Crystal, Space group, System, Method, Remark, Result, measured
Mn-Pd compound MnPd₂, No. 63, -, r2SCAN, not the ground state, lowest zone-center optical phonon frequency (negative if imaginary) 35.12 cm-1, -
Pt-Pd compound Pt₅Pd₃, No. 166, -, EAM (force field), -, lowest zone-center optical phonon frequency (negative if imaginary) 74.68 cm-1, -
indium aluminum nitride In₄AlN₅, No. 8, -, PET-OMat-S+D3(BJ) (machine-learned potential), -, lowest zone-center optical phonon frequency (negative if imaginary) 91.84 cm-1, -
ferruccite (sodium tetrafluoroborate), -, -, PBEsol, -, lowest zone-center optical phonon frequency (negative if imaginary) 42.18 cm-1; average ε∞ 1.785; static refractive index n(0) averaged over directions 1.336, "refractive index = 1.301 (at 589 nm, least principal value)"
La-Rh-Ag compound La₄RhAg₃, No. 25, -, PET-MAD-S 1.6 (machine-learned potential), -, lowest zone-center optical phonon frequency (negative if imaginary) 10.29 cm-1, -
Sc₂CF₂, No. 164, -, rVV10, -, lowest zone-center optical phonon frequency (negative if imaginary) 178.6 cm-1, -
CdHg2S3, Cc, -, Stillinger-Weber (force field), -, lowest zone-center optical phonon frequency (negative if imaginary) 63.83 cm-1, -
Ba-Mg-Hg compound BaMg₅Hg₂, No. 71, -, MACE-MPA-0 (machine-learned potential), -, lowest zone-center optical phonon frequency (negative if imaginary) 51.60 cm-1, -
B2 HfRu, -, +3% uniaxial strain along [111], PET-MAD-S 1.6 (machine-learned potential), -, lowest zone-center optical phonon frequency (negative if imaginary) 141.1 cm-1, -
Rh-Au compound Rh₇Au, No. 225, -, PBEsol, -, lowest zone-center optical phonon frequency (negative if imaginary) 107.8 cm-1, -
Ca₂I₃Br, No. 164, -, PBEsol, -, lowest zone-center optical phonon frequency (negative if imaginary) 10.55 cm-1, -
Co-Pt-Al compound Co₃PtAl₂, No. 8, -, PET-OMat-S (machine-learned potential), -, lowest zone-center optical phonon frequency (negative if imaginary) 96.26 cm-1, -